RPBE gives Si substituting for Ti at the coincidence interface of C54 TiSi2(001) with Ti-terminated TiN(111) (interfacial area of 1.38 nm² per antisite, 7:19 surface-cell matching, rotated 4.2°, strains of -3.1% and -3.6% applied to TiN, a the shortest and c the longest lattice axis) (remark: the same calculation in r2SCAN missed its lab check; an idealized interface, with no sites tried inside the TiN; the host has moments that may be an artifact; the interface was relaxed in a higher electronic state; may depend strongly on the coverage; the conductor would break within itself first) a per-antisite change in the ideal work of separation (Rice–Wang), TiN fracture surface, negative if embrittling of -0.46 eV.
RPBE predicts that Ti-for-Si substitutional defect at the coincidence heterointerface between C54 TiSi2(001) and N-terminated wurtzite AlN(000-1) (interfacial area of 0.79 nm² per antisite, 4:9 surface-cell matching, rotated 0.1°, strains of 2.5% and 1.9% applied to AlN, a the shortest and c the longest lattice axis) (remark: the same calculation in r2SCAN missed its lab check; an idealized interface, with no sites tried inside the AlN; the conductor would break within itself first; the fracture surfaces are metastable) has a per-antisite change in the ideal work of separation (Rice–Wang), TiSi2 fracture surface, negative if embrittling of 0.39 eV.